DFT results

YSc3Hf4Ag4 (Cm) by AM05 (remark: doubtful: it includes the strain energy of another functional's geometry) → energy of mixing from ScHfAg and YHfAg in the Cmcm structure 6.567 meV/atom